{"formula": "(2×1) Ge(100) with H on every dimer atom, one each, after 0.8 nm⁻² of the H is displaced by Br", "case": "removal of one surface atom as GeBr(g), 1.28 nm² cell", "xc": "r²SCAN+rVV10", "remark": "not checked against measurements; an upper bound", "removal energy (at the easiest site found, with any ligands taken from the surface) [eV]": 5.16}
{"formula": "Si(110):H, one H on each top Si atom, after substituting I for 7.2 H per nm²", "case": "removal of one surface atom as SiI(g), 1.25 nm² cell", "xc": "rev-vdW-DF2//r²SCAN+rVV10", "remark": "not checked against measurements; a rebuilt layer, which a real surface needn't reach; an upper bound", "removal energy (at the easiest site found, with any ligands taken from the surface) [eV]": 4.87}